When Ca₂Sc₂Bi₂P [I4/mmm] is calculated with r2SCAN+rVV10, the optical absorption per unit volume of a small spherical particle in water between 400 and 700 nm is 12 μm²/μm³ and the optical absorption per unit volume of a small spherical particle in water between 700 and 1350 nm is 4.9 μm²/μm³.

We ran r²SCAN on L12 YPd₃ and found that its optical absorption per unit volume of a small spherical particle in water between 400 and 700 nm is 7.5 μm²/μm³ and its optical absorption per unit volume of a small spherical particle in water between 700 and 1350 nm is 6.0 μm²/μm³.